## TiSiC2 in P-4m2, at 4.5 GPa
BEEF-vdW results
volume: 12 Å^3/atom

## ordered BaAl₀.₅Ga₁.₅O₄ in P1, #1
DFT-HSE06 results
incompressibility: 79 GPa

## Cs2NaInBr2Cl4 in I4/mmm
DFT-r2SCAN results
highest Γ-point phonon frequency of the simulation cell: 260.5 cm-1

## GaCuPdBa in R3m, #160
DFT-r2SCAN results
ρ(300 K): 31 μΩ-cm

## Hg₂MgSe₃ in Cmc2₁, #36
DFT-r2SCAN results
volume: 28 Å^3/atom

## TaTlF₆ in Fm3̄m, #225
DFT-r2SCAN results
static dielectric constant ε0: 6

## Sn₃Se₂I₂ in C2/m, #12, on the lattice of Sn3S2I2
DFT-HSE06 results
calculated Eg (direct): 0.820 eV

## PbAl₃Hf₈ in P422, #89
DFT-HSE06 results
calculated energy band gap: 0.0 eV